monoclinic cerium vanadium tungsten nitride (Ce2VWN6) (No. 14) | r2SCAN | electrons per atom (filled shells, Ce 5d) 1.5 | band centre from the Fermi level (filled shells, Ce 5d) -4.17 eV | electrons per atom (filled shells, Ce 4f) 1.0 | band centre from the Fermi level (filled shells, Ce 4f) -2.03 eV | electrons per atom (filled shells, V 3d) 3.1 | band centre from the Fermi level (filled shells, V 3d) -3.96 eV
tetragonal Ag-Zn-In compound Ag6ZnIn (No. 123) | r2SCAN | electrons per atom (filled shells, Ag 4d) 9.8 | band centre from the Fermi level (filled shells, Ag 4d) -5.09 eV | electrons per atom (filled shells, Zn 3d) 10 | band centre from the Fermi level (filled shells, Zn 3d) -7.72 eV | electrons per atom (filled shells, In 5s) 1.4 | band centre from the Fermi level (filled shells, In 5s) -6.02 eV
orthorhombic Y7SbP5 (No. 63) | r²SCAN+rVV10 | electrons per atom (filled shells, Y 4d) 2.0 | electrons per atom (filled shells, Sb 5s) 1.5 | band centre from the Fermi level (filled shells, Sb 5s) -9.73 eV | electrons per atom (filled shells, Sb 5p) 3.9 | band centre from the Fermi level (filled shells, Sb 5p) -2.91 eV | electrons per atom (filled shells, P 3p) 4.0
LaTiTaO6 (Pna21) | r2SCAN | electrons per atom (filled shells, La 5d) 1.1 | band centre from the valence band top (filled shells, La 5d) -2.64 eV | electrons per atom (filled shells, La 4f) 0.2 | band centre from the valence band top (filled shells, La 4f) -1.58 eV | electrons per atom (filled shells, Ti 3d) 1.9 | band centre from the valence band top (filled shells, Ti 3d) -2.87 eV
monoclinic Sr2H3B5O11 (No. 5) | r2SCAN | electrons per atom (filled shells, H 1s) 0.3 | band centre from the valence band top (filled shells, H 1s) -5.41 eV | electrons per atom (filled shells, B 2p) 1.1 | band centre from the valence band top (filled shells, B 2p) -5.01 eV | electrons per atom (filled shells, O 2p) 5.0 | band centre from the valence band top (filled shells, O 2p) -2.66 eV
sanguite (KCuCl3) (No. 14) | r²SCAN+U | electrons per atom (filled shells, K 3p) 6.0 | band centre from the valence band top (filled shells, K 3p) -11.59 eV | electrons per atom (filled shells, Cu 3d) 9.3 | band centre from the valence band top (filled shells, Cu 3d) -3.25 eV | electrons per atom (filled shells, Cl 3p) 5.6 | band centre from the valence band top (filled shells, Cl 3p) -1.67 eV
trigonal C12H24Br8Fe2N24Zn (No. 147) | r²SCAN+rVV10 | electrons per atom (filled shells, N 2p) 3.2 | band centre from the valence band top (filled shells, N 2p) -4.60 eV | electrons per atom (filled shells, H 1s) 0.7 | band centre from the valence band top (filled shells, H 1s) -5.62 eV | electrons per atom (filled shells, Br 4p) 5.5 | band centre from the valence band top (filled shells, Br 4p) -1.17 eV
AlVSbO6 (P42nm) | r²SCAN+U | electrons per atom (filled shells, Sb 5p) 1.1 | band centre from the valence band top (filled shells, Sb 5p) -5.35 eV | electrons per atom (filled shells, O 2p) 5.0 | band centre from the valence band top (filled shells, O 2p) -3.19 eV
rhombohedral strontium yttrium selenide (SrYSe2) (No. 166) | r²SCAN+rVV10 | electrons per atom (filled shells, Y 4d) 2.1 | electrons per atom (filled shells, Se 4p) 5.0 | band centre from the Fermi level (filled shells, Se 4p) -4.74 eV
triclinic C10H10N4O2S2 (No. 2) | r²SCAN+rVV10 | electrons per atom (filled shells, C 2p) 2.7 | band centre from the valence band top (filled shells, C 2p) -5.42 eV | electrons per atom (filled shells, H 1s) 0.6 | band centre from the valence band top (filled shells, H 1s) -6.13 eV | electrons per atom (filled shells, O 2p) 4.6 | band centre from the valence band top (filled shells, O 2p) -4.79 eV
monoclinic lithium yttrium bromide (Li3YBr6) (No. 5) | r²SCAN+rVV10 | electrons per atom (filled shells, Y 4d) 1.7 | electrons per atom (filled shells, Br 4p) 5.5 | band centre from the valence band top (filled shells, Br 4p) -1.31 eV
tetragonal Sr-Pd-Au compound SrPd4Au8 (No. 139) | r2SCAN | electrons per atom (filled shells, Pd 4d) 9.4 | band centre from the Fermi level (filled shells, Pd 4d) -2.38 eV | electrons per atom (filled shells, Au 5d) 9.8 | band centre from the Fermi level (filled shells, Au 5d) -3.98 eV